Simulation summary

formula	case	theory	remark	pristine-wall migration barrier for the same area of wall [eV]
La_Zr–V_O pair at the 180° (010) DW in polar o-phase ZrO2 (Pca2_1)	defect complex of charge +1 at (0, 0, 0) and (0.25, -0.25, -0.25) in the paraelectric parent cell, 3-coordinated O site, one per 54 Å² of wall, tetragonal pattern unreversed, polar layers unshifted, oxygen staying within its cation tetrahedron as the wall advances	HSE06 on r²SCAN+rVV10 geometries	not checked against measurements	0.041
O vacancy at the 180° domain boundary on the (010) plane in polar Pca2₁ Hf0.5Zr0.5O2	with the tetragonal pattern kept and the polar layers in register, cations ordered in planes that alternate along c, at -1% biaxial strain across the polar axis, charge 0, defect at (0.25, 0.75, 0.25) of the non-polar parent's cell, 3-fold O site, one defect per 53 Å² of wall, wall moving with oxygen staying in its cation tetrahedron	HSE06 on r²SCAN+rVV10 geometries	not checked against measurements	0.094
Sc replacing Zn at the 180° (21-30) DW in wurtzite-phase ZnO	kinked IDB*, kink spacing 2½ cells, migrating by kink motion, charge state +1, one defect per 89 Å² of wall	HSE06 on r²SCAN+rVV10 geometries	not checked against measurements	0.486